Simulation summary

compound	space group	case	method	remark	result
ZrN	Fm-3m	germanium diffusing by the vacancy mechanism, substitutional on the N site, paired with a N vacancy, chemical potentials limited by the elemental phases or spontaneous vacancy formation, competing compounds neglected	optB86b-vdW on r2SCAN geometries	the same calculation in r2SCAN missed its lab check; diffusion in real samples may be far faster	Ea for diffusion, equilibrium cv, Zr-rich 3.27 eV; Ea for diffusion, equilibrium cv, N-rich 6.08 eV
H-terminated diamond(111) (one H per surface C atom)	-	band of the antisymmetric deformation of CH3 bonded to N (mixed with the umbrella of CH3 bonded to N; 12 modes per cell) at the reacting site after the step C-H* + Hf(NMe2)4 → C-Hf(NMe2)3* + HNMe2, 0.9 nm² surface cell	DFT-PBEsol	the product may have lower forms	intensity-weighted average harmonic wavenumber 1408 1/cm
perovskite SrZrO3 with 2 interstitial H and 1 Sr vacancy in 8 formula units	-	lowest arrangement found, stress-free, space group Pm, pseudocubic axes a ≤ b ≤ c	PBEsol on r2SCAN+rVV10 geometries	not checked against measurements	average Born effective charge of O along the a axis -2.74 e; average Born dynamical charge of O along b -2.76 e; mean cc component of the Born effective charge tensor of O -2.60 e; average Born effective charge of H along the a axis 0.41 e; average Born dynamical charge of H along b 0.37 e; mean cc component of the Born effective charge tensor of H 0.42 e
Mo(110), with half a layer of O in threefold hollows (2×1)	-	O atom (in C4H10O3P; bonded to H and P; donating an H bond to O) of reacted BuPO3H2 (split into C4H10O3P (on Mo) and H (on O)), coverage 0.55 per nm²	r2SCAN on r2SCAN+rVV10 geometries	other products may be lower	ground-state QTAIM charge of O -1.46 e; atoms-in-molecules (AIM) charge on O with the core vacancy present and its charge counted -0.87 e; core-hole-induced increase in the adsorbate's Bader electron count (overestimates CT) 0.33
gaseous CH2OMe	-	name: methoxymethyl radical	G0W0@ωB97X-D3(BJ)//ωB97X-D3(BJ)	not checked against measurements	electron binding energy of occupied level 7, numbered downward from the highest with degenerate levels taken together 16.4 eV; electron binding energy of occupied level 8, numbered downward from the highest with degenerate levels taken together 16.9 eV; electron binding energy of occupied level 9, numbered downward from the highest with degenerate levels taken together 17.2 eV; electron binding energy of occupied level 10, numbered downward from the highest with degenerate levels taken together 20.5 eV; electron binding energy of occupied level 11, numbered downward from the highest with degenerate levels taken together 21.2 eV; electron binding energy of occupied level 12, numbered downward from the highest with degenerate levels taken together 23.8 eV
Si(100)-(2×1), with one Cl on each dimer atom	-	etch step Cl2(g) → Cl (on a further Si) + Cl (on a further Si and its neighbour Si), with the surface's Si-Si parted (the first reaction of Cl2 near the C-Si dimer bond of (*Si)2(*SiCl)CCl; C in place of the reacting Si atom), 1.18 nm² cell	rev-vdW-DF2//r2SCAN+rVV10	r2SCAN+rVV10 missed its lab check on barriers; a higher saddle may lie on the way; a lower path may exist; another bond may react more easily	E(TS) − E(adsorbed reactants) 0.29 eV; ETS (relative to separated reactants) 0.11 eV; reverse barrier 1.48 eV; largest energy rise from any state to a later one on the reaction profile (overall barrier) 0.29 eV
zircon (ZrSiO4)	-	zirconium vacancy (V_Zr), net spin moment: 0 μB for charge 0, 1 μB for charge -1, metastable defect configuration for charge -1	DD-r2SCAN	a lower electronic state was found; one charge is never the lowest (negative U); such values missed their lab check	vertical optical emission energy, conduction band to defect, charge 0 before capture 0.95 eV; vertical absorption energy for exciting an electron from the defect at charge -1 to the conduction band 7.56 eV; vertical photoluminescence energy for hole capture at charge -1 0.12 eV; vertical valence-band-to-defect transition energy, initial charge 0 6.73 eV
thermal ALD of Cu on Cu(111) from Cu(P(CH3)3)Cp, then O2, then NH3	-	doses: 10 Pa for 2 s then 100 Pa for 10 s then 100 Pa for 10 s, with 5 s purges	a mean-field microkinetic model on optB88-vdW//rev-vdW-DF2 (worse than guessing on published processes)	this model missed its lab check; the precursor already loosens a ligand as it lands; the model has no sink for the precursor's carbon, so any that stays limits growth; saturation is unsure, as dense layers rebuild the surface; no growth of Cu; that may be false, as this functional puts deposition too far uphill; not yet steady; a gap in growth may be false, as a full layer can jam in the model	net Cu growth per cycle at 300 °C 0.023 atoms/nm²
Ge	-	aluminum-bismuth pair (Al_Ge–Bi_Ge), at the measured lattice, charge 0, atom: Al with 3 Ge at 2.42 Å and 1 Bi at 2.68 Å, part of the defect	HSE06 ΔSCF on r2SCAN geometries	such values missed their lab check, which had only other elements; one k-point can split like atoms by about 0.3 eV	Al 2p core-level shift with respect to Al_Ge in the -1 charge state 0.47 eV
amorphous Ta2O5 with 4.7 OH per nm²	-	C atom (in C8H20N2OTa; bonded to 2 H, N and C; C-N 1.47 Å, C-C 1.52 Å) of the adsorbed product of the step O-Ta(NtBu)(NEt2)2* + H2O → O-Ta(NtBu)(NEt2)(OH)* + HNEt2 (earlier: Ta(NtBu)(NEt2)3 binds at O-H and loses NEt2 as HNEt2), coverage 0.79 per nm²	r2SCAN+rVV10	one small patch, and a learned potential made the glass; the surface is metastable, as it has a lower form; the product may have lower forms	C-H bond distance 1.10 Å; z coordinate relative to the highest non-hydrogen atom of the slab without adsorbate 1.3 Å
wurtzite ZnO(10-10) fluorinated to 11.9 F/nm²	-	surface F atom (bonded to 3 Zn; 3.0 Å below the adsorbate-free surface's top heavy atom; one of 2 alike) beside reacted HCl (split into Cl (on Zn) and H (on O)), adsorbate coverage of 0.75 per nm²	r2SCAN+rVV10	the surface is metastable, as it has a lower form; other products may be lower	minimum F–Zn bond length 2.01 Å; maximum F–Zn bond length 2.18 Å
V_O + 2H defect close to the HfO2/Ge(001) interface	-	interface 1 (upper Ge(001) against HfO2) + 0.4 Å into a-HfO2	HISS	one site in one model; the passivant doesn't stay bonded at the defect; not checked against measurements	Eb relative to 2 isolated H atoms (Eb > 0 if bound), EF at the valence band maximum of Ge 7.19 eV; energy gained on binding 2 isolated hydrogen atoms, Fermi level at mid-gap of Ge 6.26 eV
orthorhombic Sb2Se3	Pnma	interstitial F	DFT-HSE06	-	nearest-neighbour distance dNN of F (neighbour: Sb), charge +1 2.00 Å; nearest-neighbour distance dNN of F (neighbour: Sb), charge -1 2.12 Å
gas-phase protolysis Pt(CH3)2CpI + HI → Pt(CH3)CpI2 + CH4	-	-	r2SCAN-D4//ωB97X-D3(BJ)	the same calculation in ωB97M-V missed its lab check on transition metals' reaction enthalpies	reaction enthalpy ΔHr (298 K) -97.6 kJ mol⁻¹
Al(CH3)2 adsorbed on Al/Ir-terminated IrAl(110) precovered with 3.9 Al per nm²	-	1.02 nm² cell	rev-vdW-DF2	-	shortest interfacial Al–Ir bond, adsorbate Al to surface Ir 2.68 Å; nearest-neighbour distance from adsorbate Al to surface Al 3.06 Å; d_Al–C of the adsorbed species 2.00 Å; d_C–H of the adsorbed species 1.10 Å
reaction (CH3)2NNH2* → N(CH3)2* + NH2* on Ru(0001) precovered with 1.9 (MeCp) per nm²	-	supercell area of 1.59 nm²	harmonic transition-state theory on optB88-vdW//rev-vdW-DF2	the same calculation in rev-vdW-DF2 missed its lab check on clean surfaces' barriers; any barrier to entering the layer is left out; may be too fast, as any rise to the separated fragments isn't counted	log10 of the reactive sticking coefficient at 300 °C, neglecting site blocking by the layer 0.0
near-interface O dangling-bond defect backed by a single Ge, for GeO2 on Ge(110)	-	1.8 Å into the amorphous GeO2 from interface 1, total charge 0, reaction: O-H → bare O + H in a nearby bond	DFT-HSE06	one path at one site in one model; not checked against measurements	ETS − EIS 3.07 eV
the aqueous cleavage of the Si-N bond of Si(NH2)3-NH2 (a cluster model of silicon nitride) by acid hydrolysis with H3O⁺	-	2 further explicit waters, etchant at 1 mol/L, associative path	DLPNO-CCSD(T)/CBS//B3LYP-D4 plus ωB97M-V/SMD solvation	this method missed its lab check; ωB97M-V's Si-N barriers are far below those from measured etch rates	Gibbs free energy barrier at 25 °C (largest rise from the reactants or any preceding minimum) 39.3 kJ mol⁻¹; log10 k (Eyring, per bond, k in s⁻¹, 25 °C, 1 M etchant) 5.9
zinc-blende CdTe	F-43m	Ru on Cd's site, net spin 3 μB at charge +1 and 4 μB at charge 0, in a metastable form at charge +1	DFT-HSE06	a lower electronic state was found; from an extrapolated curve; such values missed their lab check	lattice relaxation energy in charge state +1, starting from the relaxed structure of charge state 0 0.22 eV; mean number of phonons emitted (Huang–Rhys factor) on relaxing in charge state +1 from the charge 0 geometry 27
a free-standing (001) film of 6 cation layers cut from polar orthorhombic (Pca21) HfO2	-	polar axis c, 1×2 cell, with 2 × (OH⁻ added on the positive face and H⁺ added on the negative face), doped with 2 In for Hf and 1 O vacancy per 52 Å² cell, dopants in the outermost cation layer at the polarization's negative face	r2SCAN+rVV10	not checked against measurements	layer-resolved mean bond-vector change on doping, cation layer 1 from the positive polar surface 0.01 Å; layer-resolved mean bond-vector change on doping, cation layer 2 from the positive polar surface 0.01 Å; layer-resolved mean bond-vector change on doping, cation layer 3 from the positive polar surface 0.02 Å; layer-resolved mean bond-vector change on doping, cation layer 4 from the positive polar surface 0.06 Å; layer-resolved mean bond-vector change on doping, cation layer 5 from the positive polar surface 0.23 Å; layer-resolved mean bond-vector change on doping, cation layer 6 from the positive polar surface 0.74 Å
an O vacancy near the interface of amorphous SiO2 on β-Ga2O3(010)	-	0.8 Å into the β-Ga2O3 from interface 1, at a site bonded to 2 Ga + 1 Si	HISS	one site in one model; a metastable level in HSE06; includes a wider rearrangement of the stack; the same calculation in HSE06 missed its lab check	thermodynamic transition level ε(+2/+1) relative to the β-Ga2O3 VBM 3.93 eV
Si(CH3)3-NHSiH3 + HF2⁻ + NH4⁺ reaction (aqueous, Si-N cleavage, SiCN cluster model)	-	3 extra explicit H2O, [preassociated etchant] = 1 M, direct route, no adduct	LC-ωPBE-D3(BJ)/SMD//B3LYP-D4	this method missed its lab check	G(reactant complex) − G(separated reactants) at 25 °C 22.3 kJ mol⁻¹; free-energy barrier from the separated reactants for Si–F bond formation and Si–N bond cleavage at 25 °C 60.0 kJ mol⁻¹; Gibbs free energy of the product complex relative to the separated reactants at 25 °C -5.9 kJ mol⁻¹
amorphous In-Ga-Zn oxide (In:Ga:Zn = 4:1:1)	-	In atom (bonded to 5 O; to 6 O without the defect; 2.57 Å from the defect) at an O vacancy holding two H (charge +2; as one H on metal and a hydroxyl; the missing O was bonded to 4 In; nearest metals In at 2.1 Å, In at 2.3 Å, In at 2.5 Å, In at 2.6 Å and Ga at 3.3 Å)	DFT-r2SCAN	not checked against measurements; a learned potential made the glass; without the cell's charged background, about 0.2 eV higher per unit of positive charge; with the core hole its sign may differ	ΔEB(In 1s, initial state) with respect to the pristine-film In average 0.29 eV; initial-state In 1s core-level shift (CLS) from the same atom's binding energy in the pristine structure 0.52 eV
bixbyite Y2O3	-	germanium incorporated on the yttrium sublattice (Ge_Y), at the Y site with 6 O neighbors (average distance 2.28 Å), spin moment 1 μB in the -2 charge state and 0 μB in the -3 charge state	DD-r2SCAN	the host also self-traps holes; such values missed their lab check	emission FWHM at 0 K for hole capture in charge state -3 0.50 eV
diffusion of the pair of substitutional S and a vacancy on Ni sites along the coincidence interface of NiAl(110) with N-terminated wurtzite AlN(000-1)	-	matched at 8:11 surface cells, rotated by 12.4°, AlN strained by 3.7% and -2.7%	DFT-PBEsol	the same calculation in r2SCAN missed its lab check; an idealized interface	segregation energy relative to the same defect in bulk NiAl (negative = favourable) -3.32 eV
MoO2Br2 adsorbed on Si-terminated tetragonal MoSi2(112) precovered with 19.4 Mo per nm²	-	1.24 nm² cell	rev-vdW-DF2	the surface itself rearranges; an adsorbed state may be short-lived; it may split as it lands	nearest-neighbour distance from adsorbate Mo to surface Mo 2.66 Å; shortest interfacial Br–Mo bond, adsorbate Br to surface Mo 2.52 Å; shortest interfacial O–Mo bond, adsorbate O to surface Mo 2.03 Å; longest intra-adsorbate Mo-Br bond length 3.03 Å; longest intra-adsorbate Mo-O bond length 2.10 Å
O vacancy near the interface of SiO2 on both polar faces of 4H-SiC	-	5.6 Å into the amorphous SiO2 from interface 2, the C face, (000-1), of 4H-SiC against SiO2, total charge 0, reaction: Si-Si + a free H atom → Si• + H-Si, or a bridge of H	RPBE	one path at one site in one model; not checked against measurements	ETS − EIS 0.24 eV; reverse barrier 1.05 eV; EFS − EIS -0.81 eV
clean (111) facet of bixbyite-structured In2O3	-	C atom (bonded to O and 2 C) of intact adsorbed acetylacetone (enol), adsorbate coverage of 0.56 per nm²	PBEsol ΔSCF on r2SCAN+rVV10 geometries	not checked against measurements; at best metastable, as a reacted form is lower	ΔEb(C 1s) relative to the C site in an isolated Hacac molecule bonded to O and 2 C (non-H neighbors at 1.25, 1.43 and 1.50 Å) -1.76 eV
amorphous In-Zn oxide (In:Zn = 2:1)	-	O atom (of a hydroxyl; neighbours Zn at 1.96 Å (which has 4 O), In at 2.18 Å (6 O); H at 0.979 Å; 0.98 Å from the defect) at interstitial H (charge +1; as a hydroxyl; nearest metals Zn at 2.4 Å, Zn at 2.5 Å, In at 2.6 Å, Zn at 2.6 Å and Zn at 3.0 Å)	r2SCAN with half a core hole	such values missed their lab check; a learned potential made the glass	shift in the O K-edge absorption threshold with respect to the same atom without the defect 2.01 eV; O K-edge NEXAFS centroid shift referenced to the same atom without the defect 1.84 eV
NiAl3	Pnma	cementite-type structure, axes c < a < b, in tension along [100], other stresses relaxed	DFT-r2SCAN	-	transverse strain perpendicular to the loading direction and to [010] at 15% tensile strain -4.9 %
amorphous phase of HfAl2O5	-	one N2 molecule, at one cell's bottleneck, in a ring of 4 Al, 1 Hf and 5 O atoms, centred 1.92 Å from the nearest atom of the undisturbed glass, closest contact N to Hf 2.29 Å	r2SCAN on r2SCAN+rVV10 geometries	not checked against measurements; a learned potential made the glass; for the intact gas, which may also react with the glass; counted from a lower form of the glass	diffusion activation energy ED (maximum along the most favourable pathway through the glass, measured from the most stable site) 2.42 eV
beta-Ga2O3	C2/m	potassium incorporated on the gallium sublattice (K_Ga), at the Ga site with 6 O neighbors (average distance 2.00 Å), spin moment 1 μB in the -1 charge state and 0 μB in the -2 charge state	DFT-r2SCAN	one charge is never the lowest (negative U); the host also self-traps holes; from an extrapolated curve; such barriers missed their lab check, and real ones can be far lower	hole capture barrier Eb (classical, CCD, initial charge state q = -2) 0.08 eV